Simulation summary

According to r²SCAN on r²SCAN+rVV10 geometries, a surface Mo atom (bonded to 10 Mo, and to N of the adsorbate; 0.2 Å above the adsorbate-free surface's top heavy atom; one of 3 alike) beside intact adsorbed Hf(NEt2)4 on bare Mo(110) (coverage 0.65 per nm²) has a Bader charge of Mo (ground state) of 0.11 e and a Bader charge of Mo (with the core hole, counting its charge) of -0.34 e.
According to rev-vdW-DF2, the band of the antisymmetric W-F stretch of F bonded to W (the higher in wavenumber of 2 such; 2 modes per cell) at the reacting site after the step O-WF5* + H2O → O-WF4(OH)* + HF (earlier: WF6 binds at O-H and loses F as HF) on amorphous InGaZnO4 with a surface OH density of 6.9 nm⁻² (1.2 nm² surface cell) (remark: not checked against measurements; one small patch, and a learned potential made the glass; the product may have lower forms; less sure, as it couples to atoms that were held) has an infrared intensity (per cell, field normal to the surface) of 16 km/mol.
At the HSE06 on r²SCAN geometries level, an In atom (bonded to 5 O; 3.18 Å from the defect) at interstitial H (charge +1; as a hydroxyl; nearest metals Zn at 2.5 Å, Zn at 2.6 Å, Zn at 2.6 Å, In at 2.6 Å and In at 2.8 Å) in amorphous ternary oxide containing indium and zinc in a mole ratio of 1 to 1 (remark: such values missed their lab check, which had only other elements; a learned potential made the glass) shows a quadrupole coupling C_Q of ¹¹⁵In of -152 MHz.
At the one-shot HSE06 on r²SCAN+rVV10 orbitals and geometries level, a free-standing (110) film of 6 cation layers cut from rutile (P42/mnm) GeO2 (2×1 cell, bare, doped with 2 Y for Ge and 1 O vacancy per 36 Å² cell, dopants in the second cation layer) (remark: the same calculation in r2SCAN+rVV10 missed its lab check) shows a segregation energy from the film's middle (negative if favorable) of 0.025 eV per Y.
According to ωB97X-D3(BJ), the product complex of the gas-phase protolysis Ir(Me-amd)(CO)2 + CH3OH → Ir(CH3O)(CO)2 + HMe-amd (singlet; HMe-amd: N,N'-dimethylacetamidine, Me-amd: N,N'-dimethylacetamidinate) has a Ir-N distance (bond that the reaction breaks) of 2.13 Å, a Ir-N Mayer bond order (bond that the reaction breaks) of 0.43, a H-O distance (bond that the reaction breaks) of 1.67 Å, a H-O Mayer bond order (bond that the reaction breaks) of 0.14, a Ir-O distance (bond that the reaction forms) of 2.01 Å and a Ir-O Mayer bond order (bond that the reaction forms) of 0.56.
At the ωB97M-V//r²SCAN+rVV10 with a CCSD(T) cluster correction level, the ligand transfer F* + GaCl3 → Cl* + GaFCl2, which hands Cl to a top Si atom (originally bonded to 3 O and 1 F) on α-cristobalite SiO2(101) with 4.9 F atoms per nm² (1.63 nm² supercell) (remark: not checked against measurements) shows an adsorption energy before reaction (negative if bound) of -0.47 eV, a reaction energy (from the separated reactants to the separated products) of 0.92 eV, a reaction energy (from the separated reactants to the adsorbed products, before desorption) of 0.32 eV and a desorption energy of the gaseous product of 0.60 eV.
According to r²SCAN+rVV10//rev-vdW-DF2, the fragmentation of surface-bound MoP(PF3)2 into surface-bound MoP(PF3) and PF3 on the (001) face of beta-Mo2N terminated by molybdenum and nitrogen (remark: this method puts whole depositions too far uphill) has a reaction energy (each species adsorbed separately) of -0.07 eV.
At the r2SCAN level, CdSe (cadmium selenide) in P63mc (wurtzite phase, under uniaxial tensile stress in the [2-1-10] direction) (remark: this method missed its lab check) shows an ideal tensile strength (first peak of the true stress) of 5.16 GPa and a ratio of the ideal strength to the Young's modulus of 0.121.
According to r²SCAN+rVV10, a 3-atom Ru cluster on bare C54-TiSi2(001) (lowest form found, including any reaction with the surface) (remark: may include a change of the surface itself; it reacts with the surface, and a lower structure may well be missing; the thin slab distorts; the surface is metastable, as it has a lower form) has a net Bader charge on the cluster of -4.08 e and an adhesion energy against the free cluster frozen in this shape (positive if bound) of 21.01 eV.
At the r²SCAN on HSE06 geometries level, Mn substituting for Sn in tetragonal rutile SnO2 (charge +1, spin 2, about C2v symmetry, nucleus: Sn with 6 O at 2.05 to 2.11 Å, 3.7 Å from the atom with the most spin, mean of 4 alike) (remark: the isotropic part lacks core polarization) shows an isotropic ¹¹⁹Sn hyperfine coupling a of -9.96 MHz and an axial ¹¹⁹Sn hyperfine coupling b (A∥ = a + 2b) of -0.61 MHz.
According to binary-encounter-Bethe (BEB) theory on G0W0 levels//ωB97X-D3(BJ), gaseous GeMe3(NEtMe) (name: (ethylmethylamino)trimethylgermane) (remark: not checked against measurements) has a total electron-impact ionization cross section at 50 eV of 24.1 Å², a total electron-impact ionization cross section at 70 eV of 25.2 Å², a total electron-impact ionization cross section at 100 eV of 24.2 Å², a total electron-impact ionization cross section at 200 eV of 18.8 Å², a total electron-impact ionization cross section at 500 eV of 10.8 Å² and a total electron-impact ionization cross section at 1000 eV of 6.53 Å².
According to DD-PBE0 on HSE06 geometries, an oxygen divacancy in zircon-type ZrSiO4 (charge -3, spin 1/2, about C1 symmetry, nucleus: O with 1 Si at 1.70 Å and 2 Zr at 2.10 to 2.20 Å, 3.8 Å from the atom with the most spin) has an isotropic ¹⁷O hyperfine coupling a of -13.8 MHz, an axial ¹⁷O hyperfine coupling b (A∥ = a + 2b) of -1.76 MHz and a net spin on the atom (in its Voronoi cell) of 0.012 electrons.